Calculated properties

Formula	Case	Functional	Remark	+1/0 trap level above the valence band edge of amorphous ZrO2 [eV]	Trap depth below the conduction band of amorphous ZrO2, +1/0 transition [eV]	+1/0 trap level above the valence band edge of amorphous Al2O3 [eV]	Trap depth below the conduction band of amorphous Al2O3, +1/0 transition [eV]
missing O atom near the interface of amorphous ZrO2 with amorphous Al2O3	distance to interface 2 = 1.1 Å, in a-Al2O3, nearest neighbors 2 × Al, 1 × Zr	DFT-HSE06	one site in one model; a metastable level; this method missed its lab check	3.69	1.37	3.33	2.11